Calculations on CdRb4As2 (R-3m) with HSE06 yield a calculated smallest valence-to-conduction band gap at the same k-point of 1.200 eV, a hole effective mass (harmonic mean over directions) of 2.039 m_e, a Hill-averaged shear modulus G_H of 6.53 GPa, a Young's modulus E in the Hill approximation of 16.89 GPa, a c11 of 24.06 GPa and a c12 of 8.52 GPa. Calculations on Al3BNP3 (Cm) (biaxially strained by +2% in the (010) plane) with mBEEF yield a calculated smallest valence-to-conduction band gap at the same k-point of 0.397 eV. Calculations on ordered ScLiTe1.75Se0.25 (R3m) with evGW0@PBEsol yield a calculated smallest valence-to-conduction band gap at the same k-point of 1.799 eV. With PBEsol, we obtain for GaCd2LiTe4 (I-42m) (in the LiCd2InTe4 lattice) a calculated smallest valence-to-conduction band gap at the same k-point of 1.061 eV. With r2SCANh, we obtain for ZrP2O6H2 (P-3m1) (+1.6% biaxial strain parallel to (0001), zero out-of-plane strain) a calculated smallest valence-to-conduction band gap at the same k-point of 5.664 eV. Measurements on unstrained AlAs (cubic, F-43m) find a smallest direct gap of 2.95 eV. Calculations on wurtzite AlAs (under uniaxial strain of -1% in the [0001] direction) with rSCAN yield a calculated smallest valence-to-conduction band gap at the same k-point of 2.182 eV. With r2SCAN+rVV10, we obtain for SbGaS3 (R3m) a calculated smallest valence-to-conduction band gap at the same k-point of 1.007 eV. Calculations on CaAt2 (P-3m1) with DD-RSH-CAM yield a calculated smallest valence-to-conduction band gap at the same k-point of 4.719 eV.